[ωB97M-V//r²SCAN+rVV10] surface-fluorinated monoclinic ZrO2(-111) (F coverage: 18.0 atoms/nm²), ligand transfer F* + BBr3 → Br* + BFBr2, which hands Br to a top Zr atom (originally bonded to 5 F and 3 O), 1.33 nm² cell (remark: not checked against measurements; the starting site has a lower form; the surface is metastable, as it has a lower form): adsorption energy E_ads prior to reaction, with negative values for exothermic adsorption = -0.53 eV, ΔE (separated reactants → separated products) = -0.28 eV, energy change from the separated reactants to the products as adsorbed, desorption not included = -0.26 eV
[r²SCAN on HSE06 geometries] ordered Hf0.5Zr0.5O2 (No. 7), Si_Hf-W_Hf complex, polar orthorhombic phase, Hf and Zr in alternate (001) planes, charge 0, spin 1, about C1 symmetry, nucleus: O with 1 W at 2.06 Å, 1 Hf at 2.10 Å and 1 Zr at 2.14 Å, 2.06 Å from the atom with the most spin: ¹⁷O NQCC = 2.21 MHz, local spin population from Voronoi analysis = 0.079 electrons
[optB86b-vdW on r²SCAN geometries] TiC (Fm-3m), In migration by the interstitial mechanism (remark: not checked against measurements): Em (3D) = 4.62 eV, transition-state solution energy of In, highest saddle, vs. elemental bulk In = 13.54 eV, ΔE (true interstitial − most stable form, on a host atom's site) = 3.57 eV, interstitial migration energy Em along a path that never takes a substitutional site = 1.13 eV
[r²SCAN on r²SCAN+rVV10 geometries] hydroxylated hexagonal (wurtzite) ZnO(10-10) with terminal OH at 3.0, bridging OH at 3.0 and H2O at 3.0 per nm², adsorbed product of the step O-H* + SiH2Cl2 → O-SiH2Cl* + HCl, coverage 0.75 per nm² (remark: the product may have lower forms): E_vac(with adsorbate) − E_vac(without adsorbate) = 0.24 eV
[HSE] 2H-aluminum nitride, Sc_Al-Va_Al complex, charge -2, spin 1/2, about C1 symmetry, nucleus: N with 4 Al at 1.88 to 1.90 Å, 2.89 Å from the atom with the most spin: ¹⁴N Fermi contact hyperfine constant = 4.01 MHz, dipolar hyperfine coupling T of ¹⁴N (A∥ = A_iso + 2T) = 1.91 MHz, ¹⁴N quadrupole coupling constant e²qQ/h = 0.05 MHz, local spin population from Voronoi analysis = 0.032 electrons, s-orbital spin population in the atom's PAW sphere = 0.002 electrons, net p-electron spin within the atom's projector augmented-wave sphere = 0.023 electrons
[RPBE on rescaled r²SCAN geometries] orthorhombic nickel monosilicide (NiSi) (No. 62), P_i diffusion, at rest P takes a site of Si and pushes that atom out (remark: not checked against measurements; the lowest interstitial has a host atom off its site, which may take a high barrier to reach; in the undisturbed crystal it would dissolve less, bind to vacancies much more strongly and perhaps move faster; reaching this path from the most stable site may cost more): Em along [010] (no ZPE) = 1.45 eV, ZPE-corrected migration barrier in the [010] direction (ZPE from r2SCAN) = 1.44 eV
[r²SCAN+rVV10//rev-vdW-DF2] the reaction Zr(N(CH3)2)2* + H* → Zr(N(CH3)2)* + HN(CH3)2* on Al-terminated D023-ZrAl3(110) (remark: the same calculation in rev-vdW-DF2 missed its lab check; the saddle is only one stage's, and another may be higher; DFT didn't follow the whole path): activation energy relative to the separately adsorbed reactants = 1.49 eV
[transition-state theory on rev-vdW-DF2//r²SCAN+rVV10] α-cristobalite SiO2(101) at a hydroxyl coverage of 4.9 nm⁻² (one OH per silanol Si), reaction Al-O-H* + Zr(NMe2)4 → Al-O-Zr(NMe2)3* + HNMe2 (next cycle's ligand exchange; following O-H* + AlMe3 → O-AlMe2* + CH4 and then O-AlMe2* + H2O → O-AlMe(OH)* + CH4 and then O-AlMe(OH)* + H2O → O-Al(OH)2* + CH4; the grafted Al is bonded to one O and one OH of the surface), 1.63 nm² cell (remark: r2SCAN+rVV10 missed its lab check on barriers; a lower path may exist; other bonds change too; the products lie above the transition state; the starting surface has a lower form): common logarithm of the rate coefficient in s⁻¹ for reaction from the adsorbed state at T = 100 °C = 7.4, common logarithm of the rate coefficient in s⁻¹ for reaction from the adsorbed state at T = 200 °C = 8.7, common logarithm of the rate coefficient in s⁻¹ for reaction from the adsorbed state at T = 300 °C = 9.5, common logarithm of the rate coefficient in s⁻¹ for reaction from the adsorbed state at T = 400 °C = 10.0
[ωB97M-V/SMD//B3LYP-D4] the first transition state in the aqueous cleavage of the Si-Si bond of SiF3-Si(OH)3 (a cluster model of silicon) by F⁻, 3 further explicit waters, etchant at 1 mol/L, associative path; at this point: Si-F forms: Wiberg bond index of the Si–Si bond to the leaving group = 0.79, intrinsic atomic orbital (IAO) charge on the Si center = 1.54 e, IAO atomic charge on the departing Si atom = 1.54 e, WBI of the forming Si–F bond = 0.07
[ωB97M-V//ωB97X-D3(BJ)] gaseous AsCl2(OiPr), name: dichloro(isopropoxy)arsine: Cl 3p contribution to the hole orbital after ionisation without geometry relaxation = 51 %, As 4p contribution to the hole orbital after ionisation without geometry relaxation = 23 %, As 4s contribution to the hole orbital after ionisation without geometry relaxation = 15 %, O 2p contribution to the hole orbital after ionisation without geometry relaxation = 4 %, root-mean-square radius of the orbital emptied on vertical ionisation = 2.0 Å
[LC-ωPBE-D3(BJ)/SMD//B3LYP-D4] reaction of the HF2⁻ anion with TaO(OH)2–OTaO(OH)2 (model compound for Ta2O5) that cleaves the Ta–O linkage in water, 2 further explicit waters, etchant at 1 mol/L, a path on which the metal first binds the new group (remark: this method missed its lab check; includes the metal's uptake of water; the metal may hold too few waters; forms with a further bridge, which can be much lower, were left out): relative Gibbs energy of the pre-reactive complex (25 °C, separated reactants as zero) = -42.1 kJ mol⁻¹, free energy of intermediate 1 (bond not yet cleaved, new ligand other than water bound to the metal) at 25 °C with respect to the separated reactants = -101.9 kJ mol⁻¹, G_rel(TS2) at 25 °C (Ta–F bond making, isolated reactants = 0) = -90.8 kJ mol⁻¹, Gibbs free energy of the second intermediate (bond intact, new non-water ligand on the metal) relative to the separated reactants at 25 °C = -149.6 kJ mol⁻¹, ΔG(TS3, Ta–O cleavage) vs. separated reactants at 25 °C = -77.0 kJ mol⁻¹, Gibbs energy ΔG of the post-reactive complex relative to the reactants at infinite separation (25 °C) = -104.0 kJ mol⁻¹
[DD-PBE0] interstitial hydrogen in amorphous indium tin zinc oxide (In:Sn:Zn = 4:1:1) (remark: a learned potential made the glass; not checked against measurements; some of its traps are shallow in r2SCAN, and may ionise in a larger cell): s.d. over sites of ΔE(hydride → OH next to two trapped electrons) for q = -1 = 0.54 eV
[HSE] monoclinic IGZO (InGaZnO4) (No. 10), Va_O-Va_O complex, Ga and Zn ordered in rows, charge +1, spin 1/2, on the O site with 3 In and 1 Zn at a mean 2.12 Å and the O site with 3 In and 1 Zn at a mean 2.12 Å, about C2h symmetry, nucleus: Ga with 5 O at 1.88 to 2.15 Å, 3.62 Å from the atom with the most spin, mean of 4 alike (remark: this charge is never the stable one): CQ(⁶⁹Ga) = 8.45 MHz, η = 0.50, local spin population from Voronoi analysis = 0.001 electrons, s-orbital spin population in the atom's PAW sphere = 0.001 electrons
[r²SCAN molecular dynamics] clean monoclinic HfO2(-111) surface, one impact of a neutral 25 eV Ar atom, incident along the normal, aimed at a point 0.1 Å from the highest Hf atom, on a line that passes 1.69 Å from O at the top and 0.10 Å from Hf 0.9 Å below the top, slab at 0 K, depths below the host's highest atom, negative above it (remark: the total energy wasn't well conserved; one trajectory, not a mean): change in potential energy ΔU at t = 528 fs = 4.12 eV
[PBE0-D3(BJ)/SMD//B3LYP-D4 with no outer waters] aqueous conversion of [WO(C2H4NO2)(OH)2(H2O)] (distorted octahedral, doublet, ligand bound by 1 amine N and 1 carboxyl O) to [WO(C2H5NO2)(OH)3] (trigonal bipyramidal, doublet, ligand bound by 1 carboxyl O, protonated at amine N), balanced by liquid water; ligand, in any protonation state: glycinate (remark: not checked against measurements): standard Gibbs energy difference (products − reactants) at 25 °C = 0.0 kJ mol⁻¹
[LAK ΔSCF on r²SCAN geometries] non-crystalline In–Ga–Zn oxide with [In]:[Ga]:[Zn] = 2:1:2, Zn atom (with a share of the trapped electrons; neighbours O at 2.05, 2.07 and 2.13 Å; nearest metal Ga at 2.46 Å; 1.16 Å from the defect) at an O vacancy (charge 0; the missing O was bonded to 1 Ga and 3 Zn; nearest metals Zn at 1.2 Å, Ga at 1.9 Å, Zn at 2.3 Å, Zn at 2.6 Å and Zn at 3.6 Å) (remark: not checked against measurements; a learned potential made the glass): Zn 2p core-level binding energy shift relative to the Zn average in the defect-free film = 0.24 eV